crystal; case; functional; calculated VBM–CBM gap [eV]; lab value
calomel (mercury monochloride); keeping the HgBr lattice; HSE06@PBE; 3.70; unstrained HgCl (I4/mmm): band gap = 3.5 eV